{"formula": "BeLiAgGeS4", "sg": "I-4, tetragonal", "xc": "r²SCAN", "lowest q = 0 optical phonon frequency ν_opt (minus sign if imaginary) [cm^-1]": 68.81}
{"formula": "ScSiTe3", "sg": "P-31m, trigonal", "xc": "HSE06+D3(BJ)", "lowest q = 0 optical phonon frequency ν_opt (minus sign if imaginary) [cm^-1]": 60.17}